Compound, Symmetry, Method, Remark, Energy relative to the composition-weighted average of Rh3Se8 and Sb3Se8 in their R-3 forms [meV per atom]
RhSb2Se8, P-1, PET-OMAD-S (machine-learned potential), doubtful: the cell and its end members may not have kept one structure, 30.29